Within HISS, H_i in amorphous InGaZnO₄ with a low mass density of 4.75 g/cm³ (N = 168 atoms, sample 7, E_F − E_CBM = 0, with respect to ½H₂) (remark: a learned potential made the glass; not checked against measurements) is found to have a min. E_f over sites (charge state +1) of -0.77 eV and a ΔE_f(q = -1) at the lowest-energy site, with q = -1 limited to the hydride of -0.05 eV.